amorphous SiO₂ surface with an OH density of 4.1 nm⁻², reaction [C4H10O3P]* + Ru(dmbd)(CO)3 → [C4H10O3P]Ru(dmbd)(CO)2* + CO (Ru(dmbd)(CO)3 = tricarbonyl(2,3-dimethylbutadiene)ruthenium) at a full inhibitor layer of butylphosphonic acid (bound by BuPO3H2 + OH* → PC4H10O3* + H2O; 3.4 per nm²), 1.45 nm² cell
functional: r2SCAN+rVV10
remark: an unconfirmed saddle; one patch of a glass that a learned potential made; the slab has a lower form
reacting Ru-O distance at the transition state: 2.64 Å
reacting Ru-C distance at the transition state: 2.64 Å